First-principles data

Within HSEsol, HfGe₂SiO₈ in Cmm2, orthorhombic is found to have a calculated smallest direct gap of 4.408 eV. Within r²SCAN, ZrAl₂BaO₆ in R32, rhombohedral (at 8 gigapascals) is found to have a calculated smallest direct gap of 3.547 eV. Mg3HgF8 in C2/m was studied in HSE06, where its calculated smallest direct gap equals 5.498 eV. Within LDA (VWN), ordered In₀.₅Ga₀.₅S in R3m, rhombohedral is found to have a calculated smallest direct gap of 0.711 eV. Experiment gives unstrained TiO2 (anatase, I41/amd) a smallest direct gap of 3.5 eV. Within r²SCAN, anatase TiO₂ in I4₁/amd, tetragonal (under uniaxial strain of -2.25% in the [001] direction, other dimensions fixed) is found to have a calculated smallest direct gap of 2.887 eV. ordered Sc₀.₅Al₀.₅N in P4/mmm, tetragonal ([100], [001] shear strain component = +4.5%) was studied in GW (G₀W₀@PBE), where its calculated smallest direct gap equals 1.648 eV. Within PBE, Ge4S2SeTe in Cm is found to have a calculated smallest direct gap of 0.279 eV. PbCdSSe in R3m, rhombohedral (ε_biax = +1.5% in the (11-20) plane) was studied in PBE0@PBE, where its calculated smallest direct gap equals 1.967 eV.